First-principles data

When NaRhTe2 [No. 160] is calculated with PET-OMat-S (machine-learned potential), the arithmetic mean of the Voigt and Reuss shear moduli is 11.87 GPa, the modulus of elasticity (Hill average) is 32.29 GPa, the single-crystal elastic constant C11 is 82.40 GPa, the single-crystal elastic constant C12 is 40.61 GPa, the single-crystal elastic constant C13 is 27.47 GPa and the single-crystal elastic constant C33 is 34.79 GPa. When Nb6PtAl [Pm-3] is calculated with PET-MAD-S 1.6 (machine-learned potential), the arithmetic mean of the Voigt and Reuss shear moduli is 48.16 GPa, the modulus of elasticity (Hill average) is 130.2 GPa, the single-crystal elastic constant C11 is 229.3 GPa, the single-crystal elastic constant C12 is 104.9 GPa, the single-crystal elastic constant C44 is 40.57 GPa and the Poisson's ratio (Voigt–Reuss–Hill average) is 0.352.